First-principles data

Within r²SCAN, with independent particles, cubic Mn (manganese metal) in Im-3m, #229 is found to have a film extinction coefficient at 248 nm of 2.91 and a film RI at 248 nm of 1.91.

Within r²SCAN, with independent particles, PuNi2Ge2 in I4/mmm is found to have a film extinction coefficient at 248 nm of 1.85 and a film RI at 248 nm of 2.47.

La2ZnFeO6 in R-3 was studied in r²SCAN with the gap of HSE06, with independent particles, where its film extinction coefficient at 248 nm equals 1.22 and its film RI at 248 nm equals 2.82.

Within r²SCAN, with independent particles, Cu3AsO4 in I-42m is found to have a film extinction coefficient at 248 nm of 0.61 and a film RI at 248 nm of 1.91.

monoclinic LiPd4Bi in C2/m, #12 was studied in r²SCAN, with independent particles, where its film extinction coefficient at 248 nm equals 1.79 and its film RI at 248 nm equals 1.60.

hexagonal BaAu3Bi3 in P6_3/m, #176 was studied in r²SCAN+rVV10, with independent particles, where its film extinction coefficient at 248 nm equals 1.98 and its film RI at 248 nm equals 1.53.

BiWSbO6 in C2 was studied in r²SCAN with the gap of HSE06, with independent particles, where its film extinction coefficient at 248 nm equals 0.34 and its film RI at 248 nm equals 3.03.

orthorhombic MnNi2 in Cmmm, #65 was studied in r²SCAN, with independent particles, where its film extinction coefficient at 248 nm equals 2.32 and its film RI at 248 nm equals 1.56.

Within r²SCAN+U with the gap of HSE06, with independent particles, double perovskite strontium copper tellurate is found to have a film extinction coefficient at 248 nm of 0.32 and a film RI at 248 nm of 2.12.

rhombohedral Co7Pt6 in R-3m, #166 was studied in r²SCAN, with independent particles, where its film extinction coefficient at 248 nm equals 2.41 and its film RI at 248 nm equals 1.35.

monoclinic ScV2O6 in Cm, #8 was studied in r²SCAN+U with the gap of HSE06, with independent particles, where its film extinction coefficient at 248 nm equals 1.02 and its film RI at 248 nm equals 2.93.

cubic NdCu3Ni4O12 in Im-3, #204 was studied in r²SCAN, with independent particles, where its film extinction coefficient at 248 nm equals 1.36 and its film RI at 248 nm equals 1.31.

monoclinic Sc3ZrO in Cm, #8 was studied in r²SCAN, with independent particles, where its film extinction coefficient at 248 nm equals 1.89 and its film RI at 248 nm equals 1.55.

Within r²SCAN with the gap of HSE06, with independent particles, rhombohedral Ba3Ir2O9 in R-3c, #167 is found to have a film extinction coefficient at 248 nm of 0.52 and a film RI at 248 nm of 1.87.

delafossite CuFeO2 in R-3m was studied in r²SCAN+U with the gap of HSE06, with independent particles, where its film extinction coefficient at 248 nm equals 1.52 and its film RI at 248 nm equals 2.52.

Within r²SCAN, with independent particles, tetragonal Y5SiS4 in I4/m, #87 is found to have a film extinction coefficient at 248 nm of 1.09 and a film RI at 248 nm of 2.27.

orthorhombic Ba2CuO3 in Immm, #71 was studied in r²SCAN+rVV10 with the gap of HSE06, with independent particles, where its film extinction coefficient at 248 nm equals 0.38 and its film RI at 248 nm equals 1.90.

tetragonal perovskite PTO was studied in r²SCAN with the gap of HSE06, with independent particles, where its film extinction coefficient at 248 nm equals 0.83 and its film RI at 248 nm equals 3.17.

Within r²SCAN+U with the gap of HSE06, with independent particles, triclinic NaRu2V3O12 in P-1, #2 is found to have a film extinction coefficient at 248 nm of 1.07 and a film RI at 248 nm of 2.21.

Within r²SCAN+U with the gap of HSE06, with independent particles, TiVO3 in R3c is found to have a film extinction coefficient at 248 nm of 0.40 and a film RI at 248 nm of 2.67.

CuFe2Nb3O12 in P-1 was studied in r²SCAN+U with the gap of HSE06, with independent particles, where its film extinction coefficient at 248 nm equals 0.61 and its film RI at 248 nm equals 2.30.

Within r²SCAN+rVV10 with the gap of HSE06, with independent particles, gamma-GeTe in Pnma is found to have a film extinction coefficient at 248 nm of 2.45 and a film RI at 248 nm of 0.65.

orthorhombic MgTeO3 (magnesium tellurite) in Pbca, #61 was studied in r²SCAN with the gap of HSE06, with independent particles, where its film extinction coefficient at 248 nm equals 0.04 and its film RI at 248 nm equals 2.43.

Within r²SCAN+rVV10, with independent particles, monoclinic BaRhPb in C2/m, #12 is found to have a film extinction coefficient at 248 nm of 1.89 and a film RI at 248 nm of 1.59.